Calculated properties

| Formula | Space group | Case | Theory | Remark | Result |
|---|---|---|---|---|---|
| beta-Si3N4 | - | V_Si, M_tot = 2 μ_B at q = 0, M_tot = 1 μ_B at q = -1 | HISS + one-dimensional multiphonon theory with HSE06 coupling | near or past the s-wave limit, so it only shows fast capture; such values missed their lab check badly, and real capture can be far faster | direct nonradiative multiphonon hole capture cross section at T = 300 K, initial charge state -1 2.7e-14 cm² |
| amorphous Al2O3 surface at a coverage of 7.2 OH per nm² | - | I atom (bonded to Hf, and to Al of the surface) of intact adsorbed HfI4, coverage 0.90 × 10¹⁴ cm⁻² | r2SCAN on r2SCAN+rVV10 geometries | one small patch, and a learned potential made the glass; the surface is metastable, as it has a lower form; a bond of the surface opens | ground-state Bader charge of I -0.62 e; final-state Bader charge of I, including the core-hole charge 0.06 e; extra electrons in the adsorbate's Bader volumes with the core hole relative to the ground state (overestimate of charge transfer) 0.16 |
| SiCl2I2 adsorbed on Ni/Si-terminated NiSi(111) | - | - | r2SCAN+rVV10//rev-vdW-DF2 | the same calculation in rev-vdW-DF2 missed its lab check on binding energies | harmonic Gibbs free energy of adsorption at 10 Pa and 200 °C 0.61 eV; harmonic Gibbs free energy of adsorption at 10 Pa and 300 °C 0.88 eV; harmonic Gibbs free energy of adsorption at 10 Pa and 400 °C 1.14 eV |
| free pair of neutral mercury and lead atoms | - | unrestricted formalism, lowest electronic state obtained | scalar-relativistic r2SCAN | spin-contaminated, so the true ground state's may differ | N_α − N_β at R = 0.6 Å 2 |
| bare Cu(111) | - | reaction [C5HF6O2]* + Ru(tmm)(CO)3 → [C5HF6O2]Ru(tmm)(CO)2* + CO (Ru(tmm)(CO)3 = tricarbonyl(trimethylenemethane)ruthenium) at a full inhibitor layer of hexafluoroacetylacetone (enol) (bound by Hhfac → C5HO2F6* + ½ H2; 2.7 per nm²), 1.48 nm² cell, gas at 10 Pa | transition-state theory on rev-vdW-DF2//r2SCAN+rVV10 | not checked against measurements; the separated products may be too high; with estimated vibrations | E_a,des of the gaseous product at 250 °C (Arrhenius) 0.20 eV; log10 of the rate coefficient for desorption of the gaseous product in s⁻¹ at 250 °C 12.1 |
| the gas-phase reaction MoCl4 + NH3 → MoCl3(NH2) + HCl | - | - | CCSD(T)//PBE0-D3(BJ) | not checked against measurements | ΔH_298K for the reaction 40.3 kJ mol⁻¹ |
| amorphous indium gallium zinc oxide with an atomic ratio of In:Ga:Zn = 4:2:3 | - | O atom (bonded to 2 Ga and 2 Zn; to 1 In, 2 Ga and 1 Zn without the defect; 2.23 Å from the defect) at interstitial H (charge -1; as a hydroxyl; nearest metals Ga at 2.3 Å, Zn at 2.5 Å, Zn at 2.5 Å, Zn at 2.5 Å and Ga at 2.6 Å) | r²SCAN | such values missed their lab check; a learned potential made the glass; it may ionize in a larger cell; metals trap two of the electrons, and in HSE06 such forms are almost never as stable as charge +1 | nuclear quadrupole coupling constant C_Q of ¹⁷O -2.23 MHz; η_Q 0.56 |
| clean monoclinic HfO2(-111) slab | - | surface O atom (bonded to 2 Hf; level with the surface's top heavy atom; one of 3 alike) | r2SCAN+rVV10 | - | r(O-Hf) 1.97 Å |
| AlNi | Pm-3m | Mo solute, chemical-potential range limited by precipitation of the pure elements or by vacancies forming spontaneously, without other compounds as competing phases | optB86b-vdW on r2SCAN geometries | the same calculation in r2SCAN missed its lab check; this route is in doubt | Q (V_Ni mechanism, equilibrium, Ni-rich, from the most stable site) 4.39 eV; Q (V_Ni mechanism, equilibrium, Al-rich, from the most stable site) 2.40 eV |
| MoO2Cl2(ads) → MoO2Cl(ads) + Cl(ads) on MoSi2(112) (tetragonal, Si termination, O precoverage 7.3 nm⁻²) | - | lateral cell area: 1.24 nm² | optB88-vdW//rev-vdW-DF2 | the same calculation in rev-vdW-DF2 missed its lab check on clean surfaces' barriers; the layer has a lower arrangement that the search missed; the surface itself rearranges; may include a further rebuilding of the surface | transition-state energy relative to the gas-phase reactant -3.33 eV |
| amorphous indium gallium zinc oxide with an atomic ratio of In:Ga:Zn = 1:3:2 | - | O atom (bonded to 1 In and 2 Ga; 2.54 Å from the defect) at an O vacancy holding two H (charge 0; as two H on metals; the missing O was bonded to 2 In, 1 Ga and 1 Zn; nearest metals In at 1.6 Å, Ga at 1.8 Å, Zn at 2.7 Å, In at 3.3 Å and Ga at 3.8 Å) | r²SCAN | such values missed their lab check; a learned potential made the glass; the structure isn't a minimum in HSE06; includes a lasting rearrangement of the glass | nuclear quadrupole coupling constant C_Q of ¹⁷O -3.62 MHz; η_Q 0.35 |
| an O vacancy with added H near the interface of amorphous Al2O3 on amorphous InGaZnO4 | - | 5.1 Å into the amorphous Al2O3 from interface 1 | HISS | one site in one model; the passivant doesn't stay bonded at the defect; the same calculation in HSE06 missed its lab check | defect level (+3/+1) above E_V of a-InGaZnO4 3.25 eV |
| GaInZnO4 | R3m | Nb_Ga, ordered structure, +2 charge state | HSE | its small supercell probably lowers the symmetry | on-site IFC of Nb (softest axis) 29.5 eV/Å²; Nb self-force constant in the principal direction of intermediate stiffness 43.4 eV/Å²; maximum principal value of the onsite force-constant tensor Φ_ii of the niobium atom 43.4 eV/Å² |
| InMe3 adsorbed on hydroxylated wurtzite ZnO(0001), with 5.6 bridging OH per nm² | - | coverage 0.92 per nm², reacted: split into InC2H6 (on O) and CH3 (on Zn), 1 In-C bond opened | HSE06-D3//r2SCAN+rVV10 | not checked against measurements; the slab has an unscreened polarization field; other products may be lower | reactive adsorption energy from the gas (negative if exothermic) -2.29 eV |
| amorphous indium gallium zinc oxide with an atomic ratio of In:Ga:Zn = 2:1:2 | - | Zn atom (bonded to 4 O; 2.63 Å from the defect) at interstitial H (charge -1; as a hydroxyl; nearest metals Zn at 2.4 Å, Zn at 2.4 Å, Zn at 2.6 Å, In at 2.9 Å and In at 3.0 Å) | HSE06 on r2SCAN geometries | such values missed their lab check; a learned potential made the glass; it may ionize in a larger cell; metals trap two of the electrons, and in HSE06 such forms are almost never as stable as charge +1; includes a lasting rearrangement of the glass | ⁶⁷Zn quadrupolar coupling constant C_Q -12.2 MHz |
| TiSi2 | Fddd | C54 structure, axes b < a < c, in biaxial tension in (010), equal strains in the plane, free along its normal | r²SCAN | not checked against measurements; approximate; only a few wavevectors were tested | critical true stress σ_c (elastic instability occurs first) 19.8 GPa; biaxial ε_eng at instability onset 9.8 % |
| the aqueous cleavage of the Si-O bond of Si(OSi(OH)3)2F-OSi(OH)3 (a cluster model of SiO2) by H3PO4 | - | 3 further explicit waters, etchant at 1 mol/L, associative path | ωB97M-V/SMD//B3LYP-D4 | this method missed its lab check; the change with temperature is unreliable | activation free energy at 80 °C (largest rise from the reactants or any earlier minimum) 86.9 kJ mol⁻¹; base-10 logarithm of the per-bond Eyring rate in s⁻¹ at 80 °C and an etchant concentration of 1 mol L⁻¹ 0.0; activation free energy at 160 °C (largest rise from the reactants or any earlier minimum) 107.5 kJ mol⁻¹; base-10 logarithm of the per-bond Eyring rate in s⁻¹ at 160 °C and an etchant concentration of 1 mol L⁻¹ 0.0 |
| germanium (100) surface, initially bare with p(2×2) buckled dimers, with 6.3 × 10¹⁴ Cl atoms/cm² adsorbed | - | A = 1.28 nm² per surface cell | r2SCAN+rVV10 | - | back-bond scission count per cell 0.0 |
| reaction Mo((CH3)3CN)(N(CH3)2)2* → Mo((CH3)3CN)(N(CH3)2)* + N(CH3)2* on Si-terminated Mo3Si(110) | - | - | optB88-vdW//rev-vdW-DF2 | this method puts whole depositions too far uphill | reaction energy relative to isolated adsorbed species, without coadsorbate interactions -0.58 eV |
| Mn-doped orthorhombic Pbcn HfO2 with 6.25% of cation sites doped and charge-compensating O vacancies on 3.12% of O sites | - | unstressed, disorder represented by a single Hf30Mn2O62 quasirandom cell | r2SCAN+rVV10 | not checked against measurements | relative energy with respect to the ferroelectric Pca2_1 phase 95.6 meV per formula unit |
| the gas-phase reaction Si(CH3)2(N(CH3)2)2 + Si(O)(OSiH3)3 → Si(CH2)(CH3)(N(CH3)2)2 + Si(OH)(OSiH3)3 | - | second reactant: a molecular model of a non-bridging oxygen, which is an Si-O radical; surface modeled: silica | ωB97X-D3(BJ) | - | d(O–H) of the new bond in the second product 0.96 Å; O–H Mayer bond order in the second product (new bond) 0.93; reaction-site O charge in product 2 (Hirshfeld partitioning) -0.31 e |
| hexagonal La2O3 | P-3m1 | Ni_La | HSE | less sure for a partly filled d or f shell; r2SCAN misplaces the host's 4f levels; the host's gap may be too narrow; this method missed its lab check | transition level ε(-2/-3) measured from the VBM 4.52 eV; transition level ε(-2/-3) measured down from the CBM 0.75 eV |
| gas-phase reaction VCp2 + NH3 → VCp(NH2) + CpH | - | - | r2SCAN-D4//PBE0-D3(BJ) | not checked against measurements | ΔH_298K for the reaction 189.0 kJ mol⁻¹ |
| H diffusion into the Si-terminated (112) surface of tetragonal WSi2 | - | from the most stable adsorbed state of H to its most stable absorbed state at depth ≤ 2.15 Å, at 1.2 atoms/nm² | BEEF-vdW on rescaled rev-vdW-DF2 geometries | not checked against measurements | effective barrier for the overall process, ZPE not included 2.00 eV |
| α-cristobalite SiO2(101) surface with a single-silanol density of 4.9 nm⁻² | - | reaction O-WF5* + AlEt3 → O-WEtF4* + AlEt2F (ligand swap with a co-reactant; following O-H* + WF6 → O-WF5* + HF; the grafted W is bonded to one O of the surface), lateral cell area of 1.63 nm² | r2SCAN+rVV10 | not checked against measurements | adsorption energy before reaction (negative if bound) -1.27 eV; reaction energy ΔE, separated reactants → separated products -0.49 eV; reaction energy for the lowest-energy site found, between separated reactants and separated products -0.61 eV; reaction energy excluding product desorption (separated reactants to adsorbed products) -2.14 eV; E_des (product) 1.65 eV |
| the aqueous conversion of [Pb(C6H5O7)(H2O)2]⁻ (roughly square pyramidal, singlet, ligand bound by 1 alcohol OH and 2 carboxyl O, protonated at coordinated alcohol O) to [Pb(C6H5O7)]⁻ (trigonal pyramidal, singlet, ligand bound by 1 alcohol OH and 2 carboxyl O, protonated at coordinated alcohol O) | - | balanced by liquid water; ligand, in any protonation state: citrate | PBE0-D3(BJ)/SMD//B3LYP-D4 with no outer waters | not checked against measurements | standard free energy change ΔG° at 25 °C -9.7 kJ mol⁻¹ |
| YAl | Cmcm | antisite disorder, long-range order parameter 0.00, where 1 is ordered and 0 random | r2SCAN on PBEsol geometries | even the perfect host changes shape in PBEsol, so it may not keep this structure; the lattice partly rebuilt itself on relaxing; a cell changed shape, which a film might not allow | approximate Y share of the projected DOS at the Fermi level 91 %; approximate Al share of the projected DOS at the Fermi level 9 % |
| Si(110), with one H on each top Si atom | - | etch step (*Si)SiF3 + F(g) → *Si• + SiF4(g) (F• breaking the last Si-Si back bond; once the site has reacted with 2 HF), 1.25 nm² cell | rev-vdW-DF2//r2SCAN+rVV10 | r2SCAN+rVV10 missed its lab check on barriers; no saddle was found; semilocal DFT tends to lower or remove radicals' barriers | overall activation energy with desorption included, taken as the largest climb from any state to a later one 0.20 eV |
| reaction ZrF(OH)(g) + e⁻ → Zr(OH)⁺(g) + F(g) + 2e⁻ | - | - | PBE0-D3(BJ)//ωB97X-D3(BJ) | not checked against measurements; a ground state's spin is unsure | thermodynamic threshold energy at 0 K 12.73 eV |
| one Cr atom on free-standing graphene with a single C vacancy whose 3 rim atoms are replaced by N | - | at the transition state for passing through | r2SCAN+rVV10 | the saddle is unconfirmed | normal distance to the central plane of the 2D layer 0.00 Å; q_Bader(Cr) 1.36 e; distance of closest approach between Cr and N atoms 1.80 Å; distance of closest approach between Cr and C atoms 2.29 Å; sheet deformation energy 2.28 eV |
| the gas-phase reaction Al(allyl)Cl2 → AlCl2 + allyl | - | - | a collision-limit estimate on r2SCAN-D4//PBE0-D3(BJ) | not checked against measurements | log10 of the upper-bound first-order rate constant (s⁻¹) in the high-pressure limit at 200 °C -9.1; log10 of the upper-bound first-order rate constant (s⁻¹) in the high-pressure limit at 300 °C -4.3; log10 of the upper-bound first-order rate constant (s⁻¹) in the high-pressure limit at 400 °C -0.9 |
| amorphous In-Ga-Zn oxide (In:Ga:Zn = 3:2:1) | - | In atom (bonded to 6 O at 2.12 to 2.27 Å), defect-free, quenched sample 2 | HSE06 on r2SCAN geometries | such values missed their lab check, which had only other elements; a learned potential made the glass | quadrupole coupling constant C_Q of ¹¹⁵In 165 MHz |